protonolysis reaction SiBr₄(g) + CH₃CH(CH₃)OH(g) → SiBr₃OCH(CH₃)₂(g) + HBr(g) / r2SCAN-D4//ωB97X-D3(BJ) / ΔH of reaction at 298 K -39.5 kJ/mol
gas-phase Al(CH₃CH(CH₃)O)(CH₃)₂ + HBr → Al(CH₃)₂Br + CH₃CH(CH₃)OH / PW6B95-D3(BJ)//ωB97X-D3(BJ) / ΔH of reaction at 298 K -28.0 kJ/mol
reaction SiF₄(g) + SiH₂Cl₂(g) → SiHCl₂SiF₃(g) + HF(g) / PW6B95-D3(BJ)//ωB97X-D3(BJ) (remark: not checked against measurements) / ΔH of reaction at 298 K 162.6 kJ/mol
protonolysis reaction Ta(CH₃)₃Cl₂(g) + HBr(g) → Ta(CH₃)₂BrCl₂(g) + CH₄(g) / r2SCAN-D4//ωB97X-D3(BJ) (remark: the same calculation in ωB97M-V missed its lab check on transition metals' reaction enthalpies) / ΔH of reaction at 298 K -157.4 kJ/mol
gas-phase protolysis Ni(CH2CHCH2)Cp + CH3CH(CH3)OH → Ni(CH3CH(CH3)O)Cp + CH3CHCH2 / PBE0-D3(BJ)//ωB97X-D3(BJ) (remark: the same calculation in ωB97M-V missed its lab check on transition metals' reaction enthalpies) / ΔH of reaction at 298 K 9.6 kJ/mol
gas-phase reaction HfI3 → HfI2 + I / ωB97M-V//PBE0-D3(BJ) (remark: not checked against measurements; spin-contaminated) / molar reaction enthalpy at 298 K 329.8 kJ/mol
homogeneous gas reaction CrO₂Cl₂ + HI → CrO(OH)Cl₂I (addition route) / r2SCAN-D4//ωB97X-D3(BJ) (remark: not checked against measurements; hybrids probably favor this open-shell state too much) / ΔH of reaction at 298 K -2.5 kJ/mol
the gas-phase ligand exchange WHF5 + AlH3 → WH2F4 + AlH2F / ωB97M-V//ωB97X-D3(BJ) (remark: not checked against measurements) / ΔH of reaction at 298 K -99.8 kJ/mol / ΔG_r at 1 bar and 100 °C -101.7 kJ/mol / ΔG_r at 1 bar and 200 °C -102.4 kJ/mol / ΔG_r at 1 bar and 300 °C -103.0 kJ/mol / ΔG_r at 1 bar and 400 °C -103.7 kJ/mol
the gas-phase protolysis Sn(CH3)2(NH2)2 + NH3 → Sn(CH3)(NH2)3 + CH4 / PBE0-D3(BJ)//ωB97X-D3(BJ) / ΔH of reaction at 298 K -21.4 kJ/mol
gas-phase reaction Ru(acac)2(CO) + C6H5OH → RuH(OC6H5)(acac)2(CO), second reactant: a molecular model of a phenolic hydroxyl; surface modeled: an oxidised carbon mask, or a resist; acac: acetylacetonate / PW6B95-D3(BJ)//ωB97X-D3(BJ) (remark: not checked against measurements; a species has a lower, rearranged form; the path may end in a higher isomer of the product; a species is a high-lying triplet, not what would really form) / ΔH of reaction at 298 K 187.9 kJ/mol
gas-phase ligand exchange Ru(C2H5)Cp(CO)2 + SiH2I2 → RuCpI(CO)2 + SiH2ICH2CH3 / ωB97M-V//ωB97X-D3(BJ) (remark: not checked against measurements) / ΔH of reaction at 298 K -78.1 kJ/mol / ΔG_r at 1 bar and 100 °C -82.0 kJ/mol / ΔG_r at 1 bar and 200 °C -82.8 kJ/mol / ΔG_r at 1 bar and 300 °C -83.6 kJ/mol / ΔG_r at 1 bar and 400 °C -84.4 kJ/mol
ligand exchange Ti(N(CH₃)₂)4 + SiH₂I₂ → Ti(N(CH₃)₂)3I + SiH₂IN(CH₃)₂ in the gas phase / ωB97M-V//ωB97X-D3(BJ) (remark: not checked against measurements) / ΔH of reaction at 298 K -99.9 kJ/mol / ΔG_r at 1 bar and 100 °C -98.2 kJ/mol / ΔG_r at 1 bar and 200 °C -98.0 kJ/mol / ΔG_r at 1 bar and 300 °C -97.8 kJ/mol / ΔG_r at 1 bar and 400 °C -97.6 kJ/mol